Within r2SCAN+rVV10, a Nb$_3$B$_4$(011)/CdCN$_2$(01$\bar{1}$2) junction (remark: this method failed a lab check: work of separation) is found to have a work of separation of 2.65 J/m².
Fm-3m NdSe(100) on P-3m1 CaCd2P2(10-11) was studied in r2SCAN+rVV10 (remark: this method failed a lab check: work of separation), where its work of separation equals 0.81 J/m².